Simulation summary

diamond cubic Si [Fd-3m], vanadium (V, which isn't a vacancy) on Si's site, charge 0, spin 1/2, about D2d symmetry, nucleus: V with 4 Si at 2.45 to 2.46 Å, part of the defect and with the most spin by HSE (remark: not checked against measurements; the ground state is unsure; sensitive to the k-mesh) -> C$_Q$(⁵¹V) -5.10 MHz, nuclear quadrupole coupling asymmetry η 0.00